[DFT (PBEsol)] Sc-doped polar orthorhombic Hf₀.₅Zr₀.₅O₂ (Pca2₁) with Sc on 12.5% of cation sites and charge-compensating vacancies on 3.12% of O sites, unstressed, one Hf₁₄Zr₁₄Sc₄O₆₂ SQS, +P to −P along the lowest unconstrained path located, 32 f.u. switched (remark: not checked against measurements): energy barrier for polarization reversal = 19.3 meV per formula unit
[PBEsol ΔSCF on r2SCAN+rVV10 geometries] bare NiSi(010), in the setting Pnma, whose b is the shortest axis, surface Si atom (bonded to 4 Ni, and to C of the adsorbate; 0.1 Å above the adsorbate-free surface's top heavy atom) beside intact adsorbed CF, coverage 0.89 per nm² (remark: its lab check passed, but had no case like this; the thin slab distorts; the surface is metastable, as it has a lower form; a bond of the surface opens): Si 2p3/2 XPS peak position on a Fermi-referenced binding-energy scale calibrated with one measured line = 99.39 eV, Si 2p3/2 BE shift from the substrate signal = -0.38 eV
[DFT (PBEsol)] monoclinic (P21/c) Hf₀.₅Zr₀.₅O₂ with Y on 3.12% of cation sites and H on 1.56% of anion sites, zero pressure, one Zr₁₆Hf₁₅YO₆₃H SQS (remark: not checked against measurements): min(a_pc, b_pc, c_pc) = 5.123 angstrom, median of the three pseudocubic lattice parameters = 5.195 angstrom, pseudocubic long-axis length = 5.292 angstrom
[optB88-vdW//r2SCAN+rVV10] OH-terminated amorphous TiO₂ (4.1 OH nm⁻²), reaction MoCp2H2 → MoH(C5H5)2* + H* (MoCp2H2 = bis(cyclopentadienyl)dihydridomolybdenum), cell footprint 1.46 nm² (remark: r2SCAN+rVV10 missed its lab check on barriers; one patch of a glass that a learned potential made): activation energy E_a referenced to the adsorbed state = 1.89 eV, energy of the transition state with respect to the separated reactants = 0.38 eV
[hybrid DFT (HSE06)] BaPd₂As₂ (I4/mmm, No. 139), at the r2SCAN equilibrium geometry: mean Fermi velocity v_F = 7.87 ×10⁵ m/s
[transition-state theory on r2SCAN+rVV10] OH-terminated amorphous HfO₂ (6.7 OH nm⁻²), reaction O-H* + Hf(NEtMe)4 → O-Hf(NEtMe)3* + HNEtMe (Hf(NEtMe)4 = tetrakis(ethylmethylamido)hafnium) at a full inhibitor layer of acetic acid (bound by AcOH + OH* → C2H3O2* + H2O; 6.7 per nm²), less one molecule per cell,, 1.19 nm² supercell, gas pressure 10 Pa (remark: not checked against measurements; a surface atom is drawn up, over an unknown barrier; crowded by its periodic images; from a constrained structure, not a true saddle; one patch of a glass that a learned potential made; the true top may be higher; with estimated vibrations): log10 of the forward prefactor in s⁻¹ at 250 °C, with the adsorbed state as the initial state = 12.3, log10(k/s⁻¹) from the adsorbed state at 250 °C = 3.7
[r2SCAN+rVV10//rev-vdW-DF2] CH₃CHNCH₃ on Al/Sc-terminated Al₃Sc(111) (remark: the same calculation in rev-vdW-DF2 missed its lab check on binding energies): harmonic Gibbs free energy of adsorption at 10 Pa and 200 °C = -0.55 eV, harmonic Gibbs free energy of adsorption at 10 Pa and 300 °C = -0.26 eV, harmonic Gibbs free energy of adsorption at 10 Pa and 400 °C = 0.01 eV
[rev-vdW-DF2//r2SCAN+rVV10] Al₂O₃(0001) (α phase, bare surface), etch step (*Cl)2(*O)3AlCl → the surface without it + AlCl3(g) (AlCl3 leaving; once the site has reacted with 3 HCl), simulation cell with a 1.37 nm² cross-section parallel to the surface (remark: not checked against measurements): E_rxn to the isolated products = 5.50 eV